Compound & Space group & System & Method & Remark & Result \\
\hline
silicon-I & - & nearest-neighbor $\mathrm{S_{Si}}$–$\mathrm{S_{Si}}$ pair, charge +1, spin 1/2, about D3d symmetry, nucleus: Si with 4 Si at 2.35 to 2.37 Å, 3.8 Å from the atom with the most spin, mean of 12 alike & HSE06 & probably depends on the cell's size; sensitive to the k-mesh & N↑ − N↓ in the atom's Voronoi cell 0.008 electrons; site-projected net spin of s character (PAW sphere) 0.001 electrons; p-orbital spin population in the atom's PAW sphere 0.001 electrons \\
Ga-Zn-O in the amorphous phase (Ga:Zn at. ratio 2:1) & - & Ga atom (with a share of the trapped electrons; neighbours O at 1.83, 1.86 and 1.91 Å; nearest metal Zn at 2.49 Å; 1.57 Å from the defect) at an O vacancy (charge 0; the missing O was bonded to 2 Ga and 1 Zn; nearest metals Ga at 1.5 Å, Ga at 1.6 Å, Zn at 1.6 Å, Zn at 3.7 Å and Ga at 3.8 Å) & LAK on r²SCAN geometries & such values missed their lab check; a learned potential made the glass; the sign means little, as η is near 1 & NQCC C_Q for Ga-71 13.4 MHz; EFG tensor asymmetry 0.92 \\
amorphous Si$_{36}$F$_8$O$_{68}$ representing fluorosilicate glass (SiOF) with 7 at.% F & - & reaction Si-F + H2S → Si-SH + HF of one molecule with one Si-F bond, at one 1.58 Å bond picked as typical, with the attacked Si bonded to F at 1.58, O at 1.61, O at 1.61 and O at 1.61 Å, and the leaving F to 1 Si, before the molecule comes & r²SCAN+rVV10 & the glass is a bond-switching model & atoms-in-molecules (AIM) charge on the Si undergoing attack 3.28 e; leaving F Bader charge -0.84 e \\
orthorhombic silicon carbodiimide nitride & Aea2 & $\mathrm{Sb_{C}}$ defect & HSE06 & - & nearest-neighbour Sb–N distance, charge state +1 1.93 Å; off-center displacement of Sb (charge state +1) 1.48 Å; nearest-neighbour Sb–N distance, charge state 0 1.94 Å; off-center displacement of Sb (charge state 0) 1.08 Å; nearest-neighbour Sb–N distance, charge state -1 1.90 Å; off-center displacement of Sb (charge state -1) 0.95 Å \\
TiB$_2$/o-Hf$_{0.5}$Zr$_{0.5}$O$_2$/TiB$_2$ stack in short circuit ((001)-oriented Pca2_1 film, Ti-terminated (0001) electrodes) & - & idealized single-domain stack with sharp interfaces, ordered alloy film of 8 cation planes, its in-plane lattice imposed on TiB$_2$ (AlB$_2$ prototype), polarization taken as the change from cubic fluorite & RPBE on r²SCAN+rVV10 geometries & the same calculation in r2SCAN+rVV10 missed its lab check; a band edge is near the Fermi level in r2SCAN+rVV10, so carriers may spill into the film; electrons in the film probably pin an interface's barrier; includes any change in the interface's bonding & Δφ$_{Bn}$ on switching P from pointing toward the electrode to pointing away from it 0.64 eV \\
In-Zn-O in the amorphous phase (In:Zn at. ratio 1:2) & - & O atom (bonded to 1 In and 3 Zn; 3.68 Å from the defect) at interstitial H (charge -1; as a hydroxyl; nearest metals Zn at 2.2 Å, Zn at 2.4 Å, Zn at 2.5 Å, In at 2.7 Å and In at 2.7 Å) & r²SCAN & such values missed their lab check; a learned potential made the glass; metals trap two of the electrons, and in HSE06 such forms are almost never as stable as charge +1; includes a lasting rearrangement of the glass & C_Q(¹⁷O) -3.51 MHz; EFG tensor asymmetry 0.44 \\
MgZn3Se4 & P-43m & interstitial W, an ordered alloy & HSE06 & a lower state may be missing; this method missed its lab check & maximum stable charge state, q$_{max}$ 3 e; q$_{min}$ (lowest stable charge state) 0.00 e \\
H_i in a-In-W-O (In:W = 5:1) & - & sample #2, 165 atoms & r²SCAN & a learned potential made the glass; the activation energy is too high, to judge by measurements on In-Ga-Zn oxides & long-range migration barrier from the lowest-energy site, charge state +1 1.70 eV \\
amorphous Ga-Zn oxide (Ga:Zn = 1:2) & - & O atom (bonded to 1 Ga and 2 Zn; 3.00 Å from the defect) at an O vacancy (charge 0; the missing O was bonded to 1 Ga and 2 Zn; nearest metals Zn at 1.3 Å, Ga at 1.6 Å, Zn at 1.7 Å, Zn at 3.4 Å and Ga at 3.5 Å) & HSE06 on r²SCAN geometries & such values missed their lab check; a learned potential made the glass & C_Q(¹⁷O) 5.71 MHz \\
trisilylamine adsorbed on clean Al(111) & - & molecular adsorption, coverage 0.91 nm⁻² & r²SCAN+rVV10 & some Bader basins are ill defined & adsorbate charge state from Bader charge analysis (net charge, electron gain negative) -0.09 e \\
(Be, Si)-codoped w-GaN with Be on 8.33% and Si on 8.33% of cation sites & - & zero pressure, single Ga$_{40}$Be$_4$Si$_4$N$_{48}$ SQS realization, uniform (no nucleation or domain walls) switching through the layered hexagonal structure & r²SCAN+rVV10 & this method missed its lab check; real films switch at far lower fields & forward intrinsic coercive field (maximum-slope estimate from the switching path) 37.7 MV/cm; E$_c$ (intrinsic, max. path slope, backward) 37.5 MV/cm \\
reaction MoH2Cp2(g) + 2 SiH3CH3(g) → MoSi2(s) + CpH(g) + 7/2 C2H2(g) + 11/2 H2(g) & - & - & optB88-vdW//rev-vdW-DF2 & this method missed its lab check, putting depositions too far uphill & ΔE$_{elec}$ of reaction 7.84 eV; reaction free energy at 200 °C with each gas at 1 bar 2.63 eV; reaction free energy at 300 °C with each gas at 1 bar 1.70 eV; reaction free energy at 400 °C with each gas at 1 bar 0.75 eV \\